With band alignment in G0W0 (on r²SCAN's bands), we obtain for the (001) surface of CsSi3BP4 [P21/m] an ionisation energy by G0W0 of 3.64 eV and an electron affinity by G0W0 at the most stable face of 3.41 eV.

With r2SCAN, we obtain for MoPt2 [Immm] a formation energy of -0.39 eV per atom.

Calculations on YZr$_2$N$_3$ [P4/nmm, tetragonal] with r2SCAN yield a shear modulus of 150 GPa and a Young's modulus of 367 GPa.

With r2SCAN, we obtain for Sm$_2$Mg$_2$NiCuBi$_4$(0 0 1) surface [Pmm2, orthorhombic] (remark: on the MgBi side of (001), next to Bi and Mg) a barrier to splitting gaseous H2 in r2SCAN of 1.32 eV and a transition-state energy for splitting H2 in r2SCAN of 1.32 eV.

With r²SCAN+rVV10, we obtain for ThMn$_2$ [P6/mmm, hexagonal] a magnetic moment of 2.39 μB per atom.

With PBEsol, we obtain for monoclinic Bi$_2$O$_3$ a density of 9.51 g/cm³ and an energy above competing phases of -56 meV/atom. When it is measured, the density is 9.39 g/cm³ (α).

With r2SCAN, we obtain for Hf12Ti35Ru [Pm] a largest atomic moment of 0.67 μB, a magnetisation of 0.00 T and a size of the spin polarisation at Fermi level of 0.00 %.

With r2SCAN, we obtain for KTi3Mo10S26 [Pm] a formation energy of -1.07 eV per atom.

With r2SCAN, we obtain for In6IrO12 [R-3] a magnetic moment of 0.00 μB per atom.

Calculations on K$_2$CuAlAs$_2$ [Ibam, orthorhombic] with r²SCAN+rVV10 yield a formation energy of -0.54 eV per atom.

Calculations on Sc$_2$Zr$_2$Mn$_3$Fe$_3$Ru$_2$ [P$\bar{6}$m2, hexagonal] with r2SCAN yield a bulk modulus of 115 GPa.

With r2SCAN, we obtain for Cu$_3$Sc$_2$AlO$_6$ [C2/m, monoclinic] a shear modulus of 59 GPa and a Young's modulus of 158 GPa.

With r²SCAN+rVV10, we obtain for Ba$_3$ScRuAsO$_4$ [P4/nmm, tetragonal] a density of 6.21 g/cm³, an energy above competing phases of 12 meV/atom, a cohesive energy of 5.86 eV/atom and a states at Fermi level of 0.09 per eV per atom.

With HSE06, we obtain for NaLuF$_4$ [P3, trigonal] a calculated band gap of 9.73 eV.

Calculations on the (110) surface of OsSi [Pm-3m] with r2SCAN (remark: on (110), nearest to Os) yield an energy of CH4's fragments side by side in r2SCAN of 0.02 eV.

With r²SCAN+rVV10, we obtain for PtTiS$_4$ [P4$_1$22, tetragonal] a volume of 19.4 Å³ per atom.

Calculations on the (111) surface of Li6MgTe4 [Fd-3m] with HSE06, as a correction to r²SCAN+rVV10 yield an ionisation energy by HSE06 of 5.12 eV and an electron affinity by HSE06 of 1.82 eV.

With r2SCAN, we obtain for Fe$_2$TaN$_3$ [Cmc2$_1$, orthorhombic] a bulk modulus of 126 GPa.

With r2SCAN, we obtain for V$_3$Mn$_4$Al [Pmmm, orthorhombic] a largest atomic moment of 3.00 μB, a magnetisation of 0.44 T and a size of the spin polarisation at Fermi level of 58 %.

Calculations on KBaCu$_3$O$_6$ [Immm, orthorhombic] with r²SCAN+U yield a volume of 16.3 Å³ per atom.

With r2SCAN, we obtain for Na$_2$B$_5$C$_2$N$_3$ [C222$_1$, orthorhombic] a density of 2.11 g/cm³, an energy above competing phases of -3 meV/atom and a cohesive energy of 6.02 eV/atom.

With r2SCAN, we obtain for Li$_2$Mg$_5$Ga$_4$Te$_{12}$ [Pc, monoclinic] a density of 4.36 g/cm³, an energy above competing phases of 13 meV/atom and a cohesive energy of 2.98 eV/atom.

With r2SCAN, we obtain for a neutral missing C atom (V$_{C}$) in UTaC$_2$ [R$\bar{3}$m, rhombohedral] a change of the net moment by a vacancy of 1.31 μB.

Calculations on Ce$_2$O(PO$_4$)$_2$ [Cmce, orthorhombic] with r²SCAN+U yield a volume of 15.6 Å³ per atom.

With HSEsol, we obtain for Ag$_{31}$CuS$_{16}$ [Amm2, orthorhombic] a magnetic moment of 0.00 μB per atom.

With r2SCAN, we obtain for Al2PI3 [I-42d] a formation energy of -0.70 eV per atom.

With r2SCAN, we obtain for Y$_2$MnOs$_3$ [P6$_3$/mmc, hexagonal] a volume of 17.9 Å³ per atom.

Calculations on BiMo2O6 [C2/c] with r2SCAN yield a formation energy of -1.89 eV per atom.

With r2SCAN, we obtain for ReTc$_3$O(0001) surface [P$\bar{3}$m1, trigonal] a surface energy of 0.04 J/m².

With PET-MAD, we obtain for the (100) surface of rock-salt HfC [Fm-3m] an adsorption energy of whole H2O by a learned potential, which relaxed the structures of -0.66 eV.

Calculations on Mg$_7$Nb$_2$O$_6$N$_3$ [P$\bar{3}$m1, trigonal] with r2SCAN yield a mean surface energy of the equilibrium shape of 1.05 J/m², a share of the equilibrium shape on its main form of face of 100 %, a flatness of the equilibrium shape of 1.01, an elongation of the equilibrium shape of 1, a sphericity of the equilibrium shape of 0.81 and a formation energy of a 5 nm particle of -2.276 eV per atom.

Calculations on NiCu$_5$Ge$_2$(1 1 2) surface [P4/mmm, tetragonal] (non-spin-polarized) with r2SCAN yield a work function of 4.80 eV.